At the r²SCAN+rVV10 level, monoclinic Rb2TaBr4F2 [C2/m] shows a nearest-neighbour Ta–F distance of 1.91 Å, a nearest-neighbour Ta–Br distance of 2.60 Å and a nearest-neighbour Rb–F distance of 3.13 Å.
According to r²SCAN+rVV10, La6Al3Se14 [P3] has a nearest-neighbour Al–Se distance of 2.34 Å and a nearest-neighbour La–Se distance of 2.99 Å.
At the r2SCAN level, trigonal Cs3V5O14 [P31m] shows a nearest-neighbour V–O distance of 1.60 Å and a nearest-neighbour Cs–O distance of 3.06 Å.
According to r2SCAN, cubic ScNiRuIn [F-43m] has a nearest-neighbour Ni–In distance of 2.73 Å, a nearest-neighbour Sc–Ni distance of 2.73 Å and a nearest-neighbour Sc–Ru distance of 2.73 Å.
At the r2SCAN level, cubic CaCr2Al20 [Fd-3m] shows a nearest-neighbour Cr–Al distance of 2.55 Å, a closest Al–Al contact distance of 2.70 Å and a nearest-neighbour Ca–Al distance of 3.11 Å.
According to r²SCAN+rVV10, monoclinic Ac2NI3 [C2/m] has a nearest-neighbour Ac–N distance of 2.47 Å and a nearest-neighbour Ac–I distance of 3.35 Å.
According to r2SCAN, rhombohedral ordered ScSe0.5S0.5 [R-3m] has a nearest-neighbour Sc–S distance of 2.56 Å and a nearest-neighbour Sc–Se distance of 2.78 Å.
At the r2SCAN level, monoclinic LiCuP2O6 [C2/c] shows a nearest-neighbour P–O distance of 1.47 Å, a nearest-neighbour Li–O distance of 1.86 Å and a nearest-neighbour Cu–O distance of 1.88 Å.
According to r2SCAN, ScNiIn5 [P4/mmm] has a nearest-neighbour Ni–In distance of 2.69 Å, a closest In–In contact distance of 2.93 Å and a nearest-neighbour Sc–In distance of 3.13 Å.
At the r²SCAN+rVV10 level, Y3Se2 [R-3m] shows a nearest-neighbour Y–Se distance of 2.85 Å.
According to r2SCAN, hexagonal SrPd4In6 [P-6m2] has a nearest-neighbour Pd–In distance of 2.73 Å and a nearest-neighbour Sr–In distance of 3.45 Å.
According to r2SCAN, Sc2Mg3Al2 [Cmmm] has a closest Al–Al contact distance of 2.61 Å, a nearest-neighbour Mg–Al distance of 2.85 Å, a nearest-neighbour Sc–Al distance of 2.92 Å and a closest Mg–Mg contact distance of 3.17 Å.
At the r²SCAN+rVV10 level, tetragonal LaPdBi2 [P4/nmm] shows a nearest-neighbour Pd–Bi distance of 2.79 Å, a closest Bi–Bi contact distance of 3.30 Å and a nearest-neighbour La–Pd distance of 3.31 Å.
At the r2SCAN level, cubic NbZn2 [Fd-3m] shows a closest Zn–Zn contact distance of 2.50 Å and a nearest-neighbour Nb–Zn distance of 2.93 Å.
At the r2SCAN level, hexagonal Hf3Ir2In3 [P-62m] shows a nearest-neighbour Hf–Ir distance of 2.77 Å and a nearest-neighbour Ir–In distance of 2.96 Å.
At the r²SCAN+rVV10 level, rhombohedral BiIn4SnSe8 [R3m] shows a nearest-neighbour In–Se distance of 2.70 Å, a nearest-neighbour Sn–Se distance of 2.76 Å and a nearest-neighbour Bi–Se distance of 2.92 Å.
At the r2SCAN level, orthorhombic TiPt2Al2 [Pmmn] shows a nearest-neighbour Pt–Al distance of 2.55 Å and a nearest-neighbour Ti–Pt distance of 2.55 Å.
At the r2SCAN level, monoclinic AgZn8Ga2 [C2/m] shows a closest Zn–Zn contact distance of 2.54 Å, a nearest-neighbour Zn–Ga distance of 2.57 Å and a nearest-neighbour Ag–Zn distance of 2.63 Å.
According to r2SCAN, monoclinic Ni2RhSi2 [C2/m] has a nearest-neighbour Ni–Si distance of 2.20 Å and a nearest-neighbour Rh–Si distance of 2.36 Å.
According to r2SCAN, monoclinic Ba2Pt6SnAs [C2/m] has a nearest-neighbour Pt–As distance of 2.49 Å, a nearest-neighbour Pt–Sn distance of 2.66 Å and a nearest-neighbour Ba–Pt distance of 3.22 Å.
According to r2SCAN, Fe2ZrIn [Pmma] has a closest Fe–Fe contact distance of 2.43 Å, a nearest-neighbour Fe–Zr distance of 2.62 Å and a nearest-neighbour Fe–In distance of 2.72 Å.
At the r2SCAN level, hexagonal V4WS8 [P63/mmc] shows a nearest-neighbour V–S distance of 2.32 Å and a nearest-neighbour W–S distance of 2.41 Å.
At the r²SCAN+rVV10 level, InSnSb [P3m1] shows a nearest-neighbour Sn–Sb distance of 2.97 Å and a nearest-neighbour In–Sb distance of 3.08 Å.
At the r²SCAN+rVV10 level, monoclinic Zr4SiTe5 [C2/m] shows a nearest-neighbour Zr–Si distance of 2.65 Å and a nearest-neighbour Zr–Te distance of 2.87 Å.
According to r2SCAN, hexagonal BaPt2Ga [P63/mmc] has a nearest-neighbour Pt–Ga distance of 2.60 Å and a nearest-neighbour Ba–Pt distance of 3.29 Å.
According to r2SCAN, hexagonal HfPdSi [P-62m] has a nearest-neighbour Pd–Si distance of 2.49 Å and a nearest-neighbour Hf–Si distance of 2.73 Å.
At the r2SCAN level, tetragonal LaAuIn3 [I4mm] shows a nearest-neighbour Au–In distance of 2.64 Å and a nearest-neighbour La–In distance of 3.47 Å.
At the r2SCAN level, rhombohedral Na2TlAgF6 [R3] shows a nearest-neighbour Tl–F distance of 2.16 Å, a nearest-neighbour Na–F distance of 2.24 Å and a nearest-neighbour Ag–F distance of 2.36 Å.
According to r²SCAN+U, Rb2NaPu3O12 [R-3m] has a nearest-neighbour Pu–O distance of 1.80 Å, a nearest-neighbour Na–O distance of 2.36 Å and a nearest-neighbour Rb–O distance of 3.17 Å.
According to r²SCAN+rVV10, Hf2AsS2 [R-3m] has a nearest-neighbour Hf–S distance of 2.54 Å and a nearest-neighbour Hf–As distance of 2.69 Å.
According to r2SCAN, orthorhombic AuIn4 [Ccce] has a nearest-neighbour Au–In distance of 2.85 Å.
At the r2SCAN level, SrMg9Ir2 [I41/amd] shows a nearest-neighbour Mg–Ir distance of 2.76 Å, a closest Mg–Mg contact distance of 2.86 Å and a nearest-neighbour Sr–Mg distance of 3.68 Å.